{"formula": "Pt2AgSi4", "sg": "R-3m", "xc": "r2SCAN", "states at Fermi level with spin-orbit coupling [per eV per atom]": 0.27}
{"formula": "CaZnV2O6", "sg": "P-1", "xc": "r2SCAN+U", "magnetisation [T]": 0.17}
{"formula": "Co3(SeO3)3·H2O", "sg": "P-1", "xc": "r2SCAN+U", "elastic constant (C24) [GPa]": -7.5, "elastic constant (C25) [GPa]": -0.7, "elastic constant (C26) [GPa]": -3.6, "elastic constant (C34) [GPa]": -9.4, "elastic constant (C35) [GPa]": -3.5, "elastic constant (C36) [GPa]": -1.6}
{"formula": "ordered Cd0.5Zn0.5Te", "sg": "Cm", "xc": "r2SCAN+rVV10", "elastic constant (C11) [GPa]": 74.9, "elastic constant (C12) [GPa]": 30.1, "elastic constant (C13) [GPa]": 36.3, "elastic constant (C22) [GPa]": 70.2, "elastic constant (C23) [GPa]": 35.5, "elastic constant (C33) [GPa]": 69.4}
{"formula": "TlGeCl3", "sg": "P2_1/m", "xc": "r2SCAN+SOC", "r2SCAN gap with the coupling [eV]": 3.40}
{"formula": "RhPd2Cu9", "sg": "P4/mmm", "xc": "r2SCAN", "resistivity times mean free path along worst axis [×10⁻¹⁶ Ω m²]": 9.62}
{"formula": "C3H3F3LiNO3S", "sg": "P2_1/c", "xc": "r2SCAN+rVV10", "formation energy [eV per atom]": -1.08}
{"formula": "CaLaY2Te4", "sg": "P2/m", "xc": "r2SCAN+rVV10", "colour CIELAB (L*)": 42, "colour CIELAB (a*)": 19, "colour CIELAB (b*)": -7, "colour CIELAB (C*)": 21}
{"formula": "TbHo2TmN4", "sg": "P2/m", "xc": "r2SCAN", "volume [Å³ per atom]": 14.3}
{"formula": "BaSrMgS3", "sg": "Pnma", "xc": "r2SCAN+rVV10 shifted to the HSE06 gap", "refractive index at 589 nm (along a)": 2.21, "refractive index at 589 nm (along b)": 2.22, "refractive index at 589 nm (along c)": 2.21}
{"formula": "Co3NiP4", "sg": "Pm", "xc": "r2SCAN", "states at the Fermi level per eV per atom of its element (Co 3d)": 0.69, "states at the Fermi level per eV per atom of its element (Ni 3d)": 0.47, "states at the Fermi level per eV per atom of its element (P 3p)": 0.22}
{"formula": "YCoPdSi2", "sg": "I-4m2", "xc": "r2SCAN", "resistivity times mean free path along worst axis [×10⁻¹⁶ Ω m²]": 23.6}